DFT results

We ran r2SCAN on rescaled RPBE geometries on the N–vacancy complex in cubic Ni in Fm-3m (ferromagnetic, vacancies in equilibrium, under 1 bar each of NH3 and H2, if no compound forms) (remark: not checked against measurements; this functional tends to overestimate metals' moments) and found that its log₁₀ ceq (dissolved N atoms per host atom, T = 100 °C) is -36.2, its log₁₀ ceq (dissolved N atoms per host atom, T = 400 °C) is -19.2 and its log₁₀ ceq (dissolved N atoms per host atom, T = 800 °C) is -11.1.

We ran PBEsol on r2SCAN geometries on 1/3[2-1-10](01-11) slip in hexagonal MoC in P-6m2 (remark: not checked against measurements) and found that its γ_usf, relaxed parallel as well as perpendicular to the slip plane is 2424 mJ/m².